Computed values

formula, case, functional, mean normal membrane stress (tension positive) [N/m]
Ge1 S1 Se1, "isolated sheet, ε_biax = -1.5% in plane", PW91, -1.649
Bi1 S3 Sb1, "isolated sheet, ε_biax = -0.8% in plane", optB88-vdW, -0.765
Hf1 Si1 Te1, "isolated sheet, ε_biax = +2% in plane", PBEsol, 3.895
Hf2 Se6 V1, "isolated sheet, ε_biax = +1.2% in plane", PBEsol, 1.351